bare InAs(110), reaction Te (adatom) + As (top layer) → Te (top layer) + As (adatom) (an adatom's exchange into the top layer), in-plane supercell area 1.57 nm² by rev-vdW-DF2//r²SCAN+rVV10 (remark: not checked against measurements) → activation barrier (largest rise from a minimum to a saddle) 0.59 eV, reverse barrier (largest rise from a minimum to a saddle) 0.52 eV
thermal ALD of Ir on Ir(211) from Ir(EtCp)(chd), then O2, doses: 10 Pa for 2 s then 100 Pa for 10 s, with 5 s purges, chd: 1,3-cyclohexadiene by a mean-field microkinetic model on r²SCAN+rVV10//rev-vdW-DF2 (worse than guessing on published processes) (remark: this model missed its lab check; every site acts as a step edge in the model; the precursor already loosens a ligand as it lands; the model has no sink for the precursor's carbon, so any that stays limits growth; crowding rests on a rough rule; no growth of Ir, with solid IrO2 favoured; that may be false, as this functional puts deposition too far uphill) → net Ir growth per cycle (100 °C) 0.00 atoms/nm², net Ir growth per cycle (200 °C) 0.00 atoms/nm², net Ir growth per cycle (300 °C) 0.00 atoms/nm²
a shorted capacitor of tetragonal (P42/nmc) Hf0.5Zr0.5O2 (100) between O-ended RuO2(100) electrodes, 8 cation planes thick, ordered alloy, clamped to the polar phase's lattice, pseudocubic indices, fourfold axis in the plane along the polar phase's long axis, rutile RuO2 strained to fit the film, abrupt single-domain model by r²SCAN+rVV10 (remark: not checked against measurements; an electrode reconstructed) → out-of-plane electric field in the film (magnitude) 0.2 MV/cm
hydrogenated amorphous silicon carbide (a-SiC:H, 42 at.% H, Si₄₀C₄₄H₆₀ cell), one He atom, at one cell's bottleneck, in a ring of 13 Si and 13 C atoms, centred 1.23 Å from the nearest atom of the undisturbed glass, closest contact He to H 1.78 Å, at the transition state by r²SCAN+rVV10 (remark: the glass is a bond-switching model) → harmonic wavenumber of the guest with the glass held still (highest mode) 440 cm-1, harmonic wavenumber of the guest with the glass held still (2nd highest mode) 410 cm-1
amorphous oxide with a metal composition of In:Ga:Zn = 3:2:1, O atom (bonded to 1 In and 2 Ga; 2.57 Å from the defect) at interstitial H (charge -1; as H on metal; nearest metals Ga at 1.7 Å, Zn at 1.7 Å, Ga at 2.4 Å, In at 2.9 Å and In at 2.9 Å) by HSE06 on r²SCAN geometries (remark: such values missed their lab check; a learned potential made the glass; usually not the lowest form at this charge) → quadrupole coupling C_Q of ¹⁷O 4.29 MHz
tetragonal SrTiO3 (I4/mcm), Na on Sr's site next to Sc on Ti's site, charge -1, spin 1/2, about C1 symmetry, nucleus: Ti with 6 O at 1.86 to 2.07 Å, 2.05 Å from the atom with the most spin by PBEsol on HSE06 geometries (remark: this charge is never the stable one; some of the distortion may be the host's own) → isotropic ⁴⁷Ti hyperfine coupling a 2.41 MHz, axial ⁴⁷Ti hyperfine coupling b (A∥ = a + 2b) -0.07 MHz, quadrupole coupling eQVzz/h of ⁴⁷Ti -25.7 MHz, net spin on the atom (in its Voronoi cell) -0.021 electrons
cubic ZrC (zirconium carbide) (Fm-3m), vacancy-mediated Mo diffusion, substitutional on the Zr site, paired with V_Zr by r²SCAN (remark: not checked against measurements) → solute-vacancy binding energy (positive if they attract) 0.85 eV
(101) surface of α-cristobalite SiO₂ with 4.9 Q³ silanols/nm², band of the O-H stretch of weakly hydrogen-bonded OH bonded to Si (one mode per cell) at the reacting site after the step Hf-O-H* + SiMe3(NMe2) → Hf-O-SiMe3* + HNMe2 (earlier: HfCl4 binds at O-H and loses Cl as HCl, then H2O replaces the grafted group's Cl with OH, releasing HCl (three times)), 1.6 nm² per periodic cell by rev-vdW-DF2 (remark: another conformer than in r2SCAN+rVV10; the product may have lower forms) → mean length of the stretching bonds 0.981 Å
diamond(111), with one H on each top C atom, ordered monolayer of the alkene C8H8 (C-H* + R-CH=CH2 → C-CH2CH2R*, R = phenyl), 5.21 molecules per nm², 2 per cell by BEEF-vdW on rev-vdW-DF2 geometries (remark: not checked against measurements) → reaction energy per molecule (from the uncoated surface and the gas, negative if favourable) 0.43 eV
reaction cyclo[CH₂CH₂CH₂CHCH]* → cyclo[CH₂CH₂CHCHCH]* + H* on Si/Ti-terminated C54-TiSi₂(131) (axes a < b < c) by rev-vdW-DF2 → C-H distance in the transition state (breaking bond) 1.59 Å, magnitude of the transition state's imaginary frequency (rigid slab) 854 cm-1, net Bader charge on the adsorbate in the transition state -1.06 e, zero-point correction to the forward barrier -0.16 eV
amorphous ZrF₄, reaction Zr* + 4 F* + 3 HI(g) → Zr vacancy + ZrFI3(g) + 3 HF(g) at a top Zr atom (originally bonded to 6 F), 1.39 nm² slab cell by ωB97M-V//r²SCAN+rVV10 (remark: r2SCAN+rVV10 missed its lab check on which materials etch; one site of one small amorphous model) → overall reaction energy per atom removed 4.03 eV
NH₂NH on the (110) surface of molybdenum precovered with 5.3 iodine atoms per nm², slab cell with a surface area of 1.12 nm² by rev-vdW-DF2 → net Bader charge on the adsorbate -0.48 e, work function change on adsorption -0.16 eV, highest harmonic wavenumber of the adsorbate 3284 cm-1
hexagonal Ti₂AlN (P6₃/mmc), vacancy-mediated Sn diffusion, substitutional on the Al site, paired with V_Al by RPBE on r²SCAN geometries (remark: not checked against measurements) → solute-vacancy binding energy (positive if they attract) 0.26 eV
an O vacancy near the interface of amorphous La2O3 on amorphous HfO2, 1.2 Å into the amorphous La2O3 from interface 1, at a site bonded to 1 Hf + 3 La by r²SCAN (remark: one site in one model; the same calculation in HSE06 missed its lab check) → effective correlation energy U (charge 0) 0.61 eV, effective correlation energy U (charge -1) 0.25 eV
wet-etch step in which aqueous F⁻ with NH₄⁺ cleaves the Si-Si bond of SiH₂(OH)-SiH₃ (cluster model of Si), with 3 extra water molecules treated explicitly, 1 mol L⁻¹ preassembled etchant, via an associative pathway by ωB97M-V/SMD//B3LYP-D4 (remark: this method missed its lab check; in ωB97M-V/SMD it lies below a neighboring minimum, so is no barrier from that side) → Gibbs energy of the third transition state relative to the separated reactants (H transfer, 25 °C) 41.0 kJ/mol
β-Si₃N₄(0001) with NH₂ and NH coverages of 6.0 and 6.0 nm⁻², etch step (*N)2(*NH)Si(OCH3) + HCl(g) → (*N)2(*NH)SiCl + CH3OH(g) (HCl replacing OCH3), A_cell = 1.50 nm² by transition-state theory on rev-vdW-DF2//r²SCAN+rVV10 (remark: r2SCAN+rVV10 missed its lab check on barriers; a higher saddle may lie on the way; the saddle may be that of another motion) → log10 of the rate of crossing the barrier in s⁻¹ (from the gas at 1 Torr, per free site, 250 °C) -8.5, log10 of the rate of crossing the barrier in s⁻¹ (from the gas at 1 Torr, per free site, 600 °C) -3.6
the gas-phase ligand exchange IrCl3 + SiH3N(CH3)2 → Ir(N(CH3)2)Cl2 + SiH3Cl by PBE0-D3(BJ)//ωB97X-D3(BJ) (remark: not checked against measurements; strong spin-orbit coupling is left out) → activation enthalpy at 298 K (from separated reactants, singlet path) -53.1 kJ/mol
Al diffusion along the (11-21)[1-100] symmetric tilt grain boundary in hcp Ru by RPBE (remark: the same calculation in r2SCAN missed its lab check) → migration barrier of the pair of substitutional Al and a vacancy on Ru sites (along [1-100]) 1.29 eV, migration barrier of the pair of substitutional Al and a vacancy on Ru sites (along [11-2-6]) 1.29 eV
germanium vacancy (V_Ge) near the interface of SiO₂ with (110)-oriented Si₀.₇₅Ge₀.₂₅ biaxially strained to match silicon, distance into Si₀.₇₅Ge₀.₂₅ from interface 1: 2.9 Å, first coordination shell of 1 Ge and 3 Si by TASK (remark: one site in one model; shallow levels aren't counted) → stable charge with the Fermi level at the VBM of Si0.75Ge0.25 0.00 e, stable charge with the Fermi level at the CBM of Si0.75Ge0.25 -2 e
the aqueous conversion of [VF5(H2O)]⁻ (octahedral, doublet) to [VF5]⁻ (trigonal bipyramidal, doublet), balanced by liquid water by ωB97M-V/SMD//B3LYP-D4 with no outer waters (remark: not checked against measurements) → standard Gibbs energy change at 25 °C 14.8 kJ/mol
amorphous Ga-Zn mixed oxide with a molar Ga-to-Zn ratio of 1:2, O atom (bonded to 1 Ga and 2 Zn; 3.90 Å from the defect) at interstitial H (charge -1; as a hydroxyl; nearest metals Ga at 2.3 Å, Zn at 2.4 Å, Ga at 2.6 Å, Ga at 2.7 Å and Zn at 2.8 Å) by r²SCAN (remark: such values missed their lab check; a learned potential made the glass; it may ionize in a larger cell; metals trap two of the electrons, and in HSE06 such forms are almost never as stable as charge +1; the sign means little, as η is near 1) → quadrupole coupling C_Q of ¹⁷O 4.83 MHz, field-gradient asymmetry η 0.97
clean Si(001)-2×1, band of the Ge-B stretch of BH2 bonded to Ge (one mode per cell) at the reacting site after the step BH3(g) → BH2* + H* (at neighbouring atoms of two dimers in one row (bare Si and bare Ge)), 2.4 nm² cell by r²SCAN+rVV10 (remark: not checked against measurements; the product may have lower forms) → infrared intensity (per cell, field normal to the surface) 2.3 km/mol
amorphous oxide with a metal composition of In:Ga:Zn = 3:1:1, Zn atom (bonded to 4 O; 2.89 Å from the defect) at an O vacancy (charge 0; the missing O was bonded to 3 In and 1 Zn; nearest metals In at 2.0 Å, In at 2.1 Å, Zn at 2.5 Å, In at 2.7 Å and Zn at 2.9 Å) by LAK on r²SCAN geometries (remark: such values missed their lab check; a learned potential made the glass; it may ionize in a larger cell; the sign means little, as η is near 1) → quadrupole coupling C_Q of ⁶⁷Zn 21.2 MHz
amorphous oxide with a metal composition of In:Ga:Zn = 2:1:3, In atom (bonded to 6 O; 3.39 Å from the defect) at an O vacancy (charge +2; the missing O was bonded to 2 In and 2 Zn; nearest metals Zn at 1.8 Å, In at 2.6 Å, Zn at 2.6 Å, In at 2.7 Å and In at 3.4 Å) by r²SCAN (remark: not checked against measurements; a learned potential made the glass; includes a lasting rearrangement of the glass; without the cell's charged background, about 0.2 eV higher per unit of positive charge; with the core hole its sign may differ) → initial-state In 1s binding-energy shift (relative to its element's mean in the defect-free film) -0.26 eV, initial-state In 1s binding-energy shift (relative to the same atom without the defect) -0.08 eV
monoclinic HfO2 (P21/c), C on O's site next to Si on Hf's site, on the O site with 4 Hf neighbours at a mean 2.20 Å, net spin 0 μB at charge 0 and 1 μB at charge -1 by HSE06 + one-dimensional multiphonon theory (remark: it has rearranged away from the named sites; one charge is never the lowest (negative U); a lower electronic state was found; one vibration describes it poorly; the host also self-traps holes; other routes probably dominate; such values missed their lab check badly, and real capture can be far faster) → direct multiphonon capture cross-section at 300 K (hole capture at charge -1) 1.7e-19 cm², direct multiphonon capture cross-section at 150 K (hole capture at charge -1) 8.4e-20 cm², direct multiphonon capture cross-section at 450 K (hole capture at charge -1) 5.7e-19 cm², direct multiphonon capture coefficient at 300 K (hole capture at charge -1) 1.2e-12 cm³/s, activation energy of the capture cross-section near 300 K (hole capture at charge -1) 0.06 eV
amorphous In-Ga mixed oxide with a molar In-to-Ga ratio of 2:1, O atom (bonded to 4 In at 2.13 to 2.45 Å), quenched, defect-free, sample ID 7 by LAK on r²SCAN geometries (remark: such values missed their lab check; a learned potential made the glass) → quadrupole coupling C_Q of ¹⁷O 1.44 MHz
cyclo[CH2CH2CH2CH2CH2CH2CHCH] adsorbed on Al/Cu-terminated θ-CuAl2(101) by rev-vdW-DF2 (remark: this method missed its lab check on binding energies) → harmonic free energy of adsorption at 10 Pa (200 °C) 0.59 eV, harmonic free energy of adsorption at 10 Pa (300 °C) 0.84 eV, harmonic free energy of adsorption at 10 Pa (400 °C) 1.10 eV
InGaZnO4 (R3m) with Y on 6.25% of the In sites (7.7×10²⁰ cm⁻³), crystal with Ga and Zn in separate layers, periodic array of neutral dopants, at the undoped r2SCAN lattice, no spin-orbit coupling by r²SCAN (remark: not checked against measurements) → number of free carriers per dopant in the host's bands 0.00
amorphous In2O3, O atom (of a hydroxyl; neighbours In at 2.22 Å (which has 6 O), In at 2.24 Å (4 O), In at 2.46 Å (6 O); H at 1.004 Å; 1.0 Å from the defect) at interstitial H (charge -1; as a hydroxyl; nearest metals In at 2.5 Å, In at 2.6 Å, In at 2.7 Å, In at 2.8 Å and In at 2.9 Å) by HSE06 on r²SCAN geometries (remark: such values missed their lab check; a learned potential made the glass; it may ionize in a larger cell; metals trap two of the electrons, and in HSE06 such forms are almost never as stable as charge +1; includes a lasting rearrangement of the glass) → quadrupole coupling C_Q of ¹⁷O -3.64 MHz, field-gradient asymmetry η 0.28
rutile titanium dioxide, W dopant on a Ti site (W_Ti), N↑ − N↓ equivalent to 1 μB at q = +1 and 2 μB at q = 0 by HISS (remark: depends on the cell's size; from an extrapolated curve; such values missed their lab check) → relaxation energy (charge 0, from the geometry of charge +1) 1.11 eV, Huang Rhys factor (charge 0, from the geometry of charge +1) 18
RbNbO₃ in its perovskite form, stress-free, space group Amm2 by r²SCAN+rVV10 (remark: not checked against measurements; the perovskite cell is probably only metastable; one mode may be slightly unstable) → share of O in the valence band edge 0.99, share of Nb in the conduction band edge 0.84, share of O in the conduction band edge 0.14
interstitial H in the near-interface region of the Si₃N₄/GaN(1-100) system, 2.2 Å into the GaN from interface 2, bonded to 1 N at charge +1, bonded to 3 Ga at charge -1, Fermi level at the VBM of GaN, against H2 molecules by HISS (remark: one site in one model; its rebonding leaves an atom further out short of a bond; the defect moves or rebonds away from this site; the H stays a proton, with its electrons on the stack's own atoms; not checked against measurements) → formation energy (charge 0) 1.94 eV